Computed values

Task: estimate the TASK result for an O vacancy with added 2 H near the interface of amorphous Al2O3 on amorphous SiO2 (0.6 Å into the amorphous Al2O3 from interface 1) (remark: one site in one model; the passivant doesn't stay bonded at the defect; includes a wider rearrangement of the stack; an unsure charge correction; its depth differs with its charge; the same calculation in HSE06 missed its lab check).
Answer: transition level above valence band of amorphous Al2O3 (+4/+2) 1.27 eV